Computed values

AM05 predicts that Fe4Ni8In3Ga (Pm-3m) has a magnetic moment of 0.83 Bohr magnetons per atom. In the lab, S (orthorhombic, Fddd) shows a band gap of 2.6 eV. rev-vdW-DF2 gives S (elemental sulfur) (C2/c) a theoretical energy gap of 1.17 eV.